Simulation summary

crystal, space group, functional, remark, result, lab value
orthorhombic YCuSnS3, "Ama2, orthorhombic", r²SCAN, -, band gap pressure coefficient -12.2 meV/GPa; calculated band gap volume deformation potential 0.53 eV; calculated logarithmic volume derivative of the minimum direct bandgap -1.28 eV; B 43.3 GPa, -
trigonal ordered Ge0.75Si0.25O2, "P3221, trigonal", r²SCAN, -, band gap pressure coefficient 44.8 meV/GPa; calculated band gap volume deformation potential -1.86 eV; calculated logarithmic volume derivative of the minimum direct bandgap -1.70 eV; B 41.5 GPa, -
orthorhombic K2AgP, "Cmcm, orthorhombic", r2SCAN+rVV10, -, band gap pressure coefficient 3.6 meV/GPa; calculated band gap volume deformation potential -0.10 eV; calculated logarithmic volume derivative of the minimum direct bandgap 0.49 eV; B 27.2 GPa, -
CuAsO4, C2/m, r2SCAN+rVV10, -, band gap pressure coefficient -72.9 meV/GPa; calculated band gap volume deformation potential 1.71 eV; calculated logarithmic volume derivative of the minimum direct bandgap 2.29 eV; B 23.4 GPa, -
Ba2P2S6, P21/c, r2SCAN+rVV10, -, band gap pressure coefficient 47.2 meV/GPa; calculated band gap volume deformation potential -1.25 eV; calculated logarithmic volume derivative of the minimum direct bandgap -1.25 eV; B 26.5 GPa, -
tetragonal HfTiFe2Co2Al2, "P-4m2, tetragonal", r²SCAN, -, band gap pressure coefficient 3.3 meV/GPa; calculated band gap volume deformation potential -0.66 eV; calculated logarithmic volume derivative of the minimum direct bandgap -0.67 eV; B 199 GPa, -
orthorhombic BaB2O4, "Pbcn, orthorhombic", r²SCAN, -, band gap pressure coefficient 96.4 meV/GPa; calculated band gap volume deformation potential -5.02 eV; calculated logarithmic volume derivative of the minimum direct bandgap -3.81 eV; B 52.1 GPa, "BaB2O4 (β, R3): bulk modulus = 60.6 GPa"
SrMn2As2, I4/mmm, r²SCAN, -, band gap pressure coefficient -46.1 meV/GPa; calculated band gap volume deformation potential 2.34 eV; calculated logarithmic volume derivative of the minimum direct bandgap 1.56 eV; d ln μ/d ln V of the magnetic moment μ 0.35; B 50.7 GPa, -
cubic Ba2NbWO6, "Fm-3m, cubic", r2SCAN+U, -, band gap pressure coefficient -30.2 meV/GPa; calculated band gap volume deformation potential 5.17 eV; calculated logarithmic volume derivative of the minimum direct bandgap 3.94 eV; d ln μ/d ln V of the magnetic moment μ 0.50; B 171 GPa, -
double perovskite Y2NiRuO6, -, r2SCAN+U, -, band gap pressure coefficient -1.5 meV/GPa; calculated band gap volume deformation potential 0.28 eV; calculated logarithmic volume derivative of the minimum direct bandgap -0.53 eV; d ln μ/d ln V of the magnetic moment μ 0.26; B 187 GPa, -
monoclinic MgBe2Te3, "Cc, monoclinic", r2SCAN+rVV10, -, band gap pressure coefficient -46.4 meV/GPa; calculated band gap volume deformation potential 2.40 eV; calculated logarithmic volume derivative of the minimum direct bandgap 1.98 eV; B 51.7 GPa, -
tetragonal AgVF6, "P42/mcm, tetragonal", r²SCAN, -, band gap pressure coefficient -66.7 meV/GPa; calculated band gap volume deformation potential 2.95 eV; calculated logarithmic volume derivative of the minimum direct bandgap 2.95 eV; B 44.3 GPa, -
orthorhombic Ba4BiSbO, "Cmcm, orthorhombic", r2SCAN+rVV10, -, band gap pressure coefficient -44.2 meV/GPa; calculated band gap volume deformation potential 1.61 eV; calculated logarithmic volume derivative of the minimum direct bandgap 1.61 eV; B 36.5 GPa, -
monoclinic Ca2TiSn2O8, "C2/m, monoclinic", r²SCAN, -, band gap pressure coefficient 27.2 meV/GPa; calculated band gap volume deformation potential -3.34 eV; B 123 GPa, -
hexagonal YGaO3, "P63/mmc, hexagonal", r²SCAN, -, band gap pressure coefficient 34.5 meV/GPa; calculated band gap volume deformation potential -6.19 eV; calculated logarithmic volume derivative of the minimum direct bandgap -6.53 eV; B 180 GPa, -
tetragonal PrBi2O4Cl, "P4/mmm, tetragonal", r²SCAN, 4f levels left out, band gap pressure coefficient -23.3 meV/GPa; calculated band gap volume deformation potential 1.53 eV; calculated logarithmic volume derivative of the minimum direct bandgap 2.63 eV; B 65.5 GPa, -